First-principles data

Pd5Ag2Se [I4mm]
functional: GGA-PBEsol
bulk modulus: 144 GPa

Mg3Pt2Cd2 [R-3m]
functional: GGA-PBEsol
bulk modulus: 89 GPa

MgCd2ZnSe4 [P-42m]
functional: PET-MAD-S 1.6 (machine-learned potential)
bulk modulus: 51 GPa

Nb2V2C3N [R-3m]
functional: PET-MAD-S 1.6 (machine-learned potential)
bulk modulus: 250 GPa

CuGaCl4 [P-1]
functional: SevenNet-0+D3(BJ) (machine-learned potential)
bulk modulus: 16 GPa

FeV2S4 [C2/m]
functional: GGA-PBEsol
bulk modulus: 125 GPa

CoPd3Sn4 [P-3m1]
functional: r2SCAN meta-GGA
bulk modulus: 122 GPa

Co7Cu [Imm2]
functional: MACE-MPA-0 (machine-learned potential)
bulk modulus: 187 GPa